Simulation summary

Bi₃Sr₂K₅ (space group I4/mmm, No. 139) / MACE-MPA-0 (machine-learned potential) / elastic stiffness c44 8.35 GPa / Poisson's ratio (Voigt–Reuss–Hill average) 0.259 / longitudinal sound velocity vl (polycrystalline) 2.595 km/s / transverse sound velocity vt of the polycrystalline aggregate 1.481 km/s / Debye temperature (elastic) 138.0 K
Sn₃Hf₃N₈ (space group R3̄m, No. 166) / MACE-MPA-0 (machine-learned potential) / elastic stiffness c44 59.85 GPa / Poisson's ratio (Voigt–Reuss–Hill average) 0.293 / longitudinal sound velocity vl (polycrystalline) 5.481 km/s / transverse sound velocity vt of the polycrystalline aggregate 2.964 km/s / Debye temperature (elastic) 413.4 K
SnCdS₃ (space group R32, No. 155) / SevenNet-0 (machine-learned potential) / elastic stiffness c44 12.54 GPa / Poisson's ratio (Voigt–Reuss–Hill average) 0.402 / longitudinal sound velocity vl (polycrystalline) 4.253 km/s / transverse sound velocity vt of the polycrystalline aggregate 1.726 km/s / Debye temperature (elastic) 204.9 K
In2Ga3Sb5 (space group R3m) / PET-OMat-S (machine-learned potential) / elastic stiffness c44 19.56 GPa
MgB₂ (space group P6/mmm, No. 191), lattice parameters set to HoB₂ values / MACE-MPA-0 (machine-learned potential) / elastic stiffness c44 28.94 GPa / Poisson's ratio (Voigt–Reuss–Hill average) 0.172 / longitudinal sound velocity vl (polycrystalline) 8.442 km/s / transverse sound velocity vt of the polycrystalline aggregate 5.312 km/s / Debye temperature (elastic) 767.0 K; vs measured: unstrained MgB2 (phase not stated): Debye temperature 1050 K (calorimetric, from fields 0-9 T, specific heat)
RhFe₃N (space group Pm3̄m, No. 221) / RPBE / elastic stiffness c44 32.77 GPa / highest spin moment of any atom 2.771 μ_B / Poisson's ratio (Voigt–Reuss–Hill average) 0.374 / longitudinal sound velocity vl (polycrystalline) 5.311 km/s / transverse sound velocity vt of the polycrystalline aggregate 2.379 km/s / Debye temperature (elastic) 351.3 K
Hg₃S₂Se (space group P3m1, No. 156) / Stillinger-Weber (force field) / elastic stiffness c44 20.01 GPa / Poisson's ratio (Voigt–Reuss–Hill average) 0.341 / longitudinal sound velocity vl (polycrystalline) 3.410 km/s / transverse sound velocity vt of the polycrystalline aggregate 1.676 km/s / Debye temperature (elastic) 189.0 K
Al₂BiLaO₆ (space group P3̄m1, No. 164) / SevenNet-0 (machine-learned potential) / elastic stiffness c44 100.6 GPa / Poisson's ratio (Voigt–Reuss–Hill average) 0.418
Al3AsSb2 (space group P3m1) / PET-MAD-S 1.6+D3(BJ) (machine-learned potential) / elastic stiffness c44 28.37 GPa
Ni₃Pd₂Fe₄Mn (space group P4mm, No. 99) / PET-OMat-S (machine-learned potential) / elastic stiffness c44 109.2 GPa / Poisson's ratio (Voigt–Reuss–Hill average) 0.303 / longitudinal sound velocity vl (polycrystalline) 5.593 km/s / transverse sound velocity vt of the polycrystalline aggregate 2.973 km/s / Debye temperature (elastic) 428.0 K
B4 MgS / MACE-MPA-0 (machine-learned potential) / elastic stiffness c44 20.46 GPa
VHf₄N₃ (space group P6₃/mmc, No. 194) / PET-OMat-S (machine-learned potential) / elastic stiffness c44 77.02 GPa / Poisson's ratio (Voigt–Reuss–Hill average) 0.298 / longitudinal sound velocity vl (polycrystalline) 4.810 km/s / transverse sound velocity vt of the polycrystalline aggregate 2.581 km/s / Debye temperature (elastic) 359.4 K